At the ωB97M-V/SMD//B3LYP-D4 level, the aqueous cleavage of the Ge-Ge bond of Ge(OGeH3)(GeH3)2-GeH3 (a cluster model of germanium under its native oxide) by F⁻ (3 additional explicit water molecules, 1 M etchant, direct pathway without adduct formation) (remark: this method missed its lab check) shows a ΔGRC relative to isolated reactants (T = 25 °C) of 29.2 kJ/mol, a ΔG of the intermediate vs. separated reactants (bond broken, new group bound to the center, 25 °C) of 108.9 kJ/mol, a relative Gibbs energy of TS2 (Ge-O formation and H transfer, 25 °C, separated reactants = 0) of 133.7 kJ/mol and a Gibbs free energy of the product complex relative to the separated reactants at 25 °C of 46.2 kJ/mol.